compound  space group  system  theory  result
AuBiAs  P213  (100) surface  r2SCAN  r2SCAN-calculated oxygen adsorption energy ΔE_O 1.082 eV; ΔE$_{ads}$(OOH) at the r²SCAN level 3.80 eV; r2SCAN adsorption energy of O relative to that of OOH -2.72 eV
Mn5Si  C2/m  (11-2) surface  r2SCAN  r2SCAN-calculated oxygen adsorption energy ΔE_O -1.51 eV; r2SCAN-calculated nitrogen adsorption energy ΔE_N -1.08 eV; E$_{ads}$(N) − E$_{ads}$(O) (r2SCAN) 0.426 eV
(100) B$_{16}$Co$_5$ surface  No. 51  -  r2SCAN  r2SCAN-calculated oxygen adsorption energy ΔE_O -1.027 eV
(100) B$_4$Ir$_4$Sr surface  No. 86  -  r2SCAN  r2SCAN-calculated oxygen adsorption energy ΔE_O -1.32 eV; r2SCAN-calculated carbon adsorption energy ΔE_C 2.22 eV; E$_{ads}$(C) − E$_{ads}$(O) (r2SCAN) 3.54 eV
(411) AgAs$_2$Tb surface  No. 62  -  r2SCAN  r2SCAN-calculated oxygen adsorption energy ΔE_O -0.151 eV; ΔE$_{ads}$(OOH) at the r²SCAN level 2.37 eV; r2SCAN adsorption energy of O relative to that of OOH -2.52 eV
(100) CFe$_2$GdSi surface  No. 63  slab: large  r2SCAN  r2SCAN-calculated oxygen adsorption energy ΔE_O -1.835 eV
(10-10) γ-molybdenum monocarbide surface  No. 187  -  r2SCAN  r2SCAN-calculated oxygen adsorption energy ΔE_O -1.23 eV; r2SCAN-calculated nitrogen adsorption energy ΔE_N -1.65 eV; E$_{ads}$(N) − E$_{ads}$(O) (r2SCAN) -0.421 eV
(131) Mn$_6$N surface  No. 12  -  r2SCAN  r2SCAN-calculated oxygen adsorption energy ΔE_O -1.62 eV; r2SCAN-calculated carbon adsorption energy ΔE_C 0.96 eV; E$_{ads}$(C) − E$_{ads}$(O) (r2SCAN) 2.59 eV
(11-20) Li$_3$Pd$_3$Tl$_2$ surface  No. 160  slab: large  r2SCAN  r2SCAN-calculated oxygen adsorption energy ΔE_O -0.48 eV; ΔE$_{ads}$(CO) at the r²SCAN level -1.31 eV; r2SCAN adsorption energy of O relative to that of CO 0.834 eV
MgTa2N3  P63/mcm  (10-10) surface, slab: large  r2SCAN  r2SCAN-calculated oxygen adsorption energy ΔE_O -2.925 eV
(100) Al$_4$Ca surface  No. 139  slab: large  r2SCAN  r2SCAN-calculated oxygen adsorption energy ΔE_O -2.099 eV
(112) Co$_2$InNi$_2$ScSn$_2$ surface  No. 115  slab: large  r2SCAN  r2SCAN-calculated oxygen adsorption energy ΔE_O -1.08 eV
paramelaconite (Cu$_4$O$_3$)  -  (112) slab, slab: large  r2SCAN  r2SCAN-calculated oxygen adsorption energy ΔE_O 1.49 eV; ΔE$_{ads}$(OH) at the r²SCAN level -0.23 eV; r2SCAN adsorption energy of O relative to that of OH 1.72 eV
(0001) Fe$_3$Mo$_2$Si surface  No. 194  -  r2SCAN  r2SCAN-calculated oxygen adsorption energy ΔE_O -0.918 eV
(103) CoFe$_2$ surface  No. 139  -  r2SCAN  r2SCAN-calculated oxygen adsorption energy ΔE_O -1.097 eV
(001) LiNiO$_6$Pt$_2$ surface  No. 12  slab: large  r2SCAN  r2SCAN-calculated oxygen adsorption energy ΔE_O 3.612 eV
MgNb2Ru3  P-3m1  (0001) surface, slab: large  r2SCAN  r2SCAN-calculated oxygen adsorption energy ΔE_O -1.525 eV
(100) AsCuTe surface  No. 62  slab: large  r2SCAN  r2SCAN-calculated oxygen adsorption energy ΔE_O 1.444 eV; ΔE$_{ads}$(OOH) at the r²SCAN level 4.29 eV; r2SCAN adsorption energy of O relative to that of OOH -2.84 eV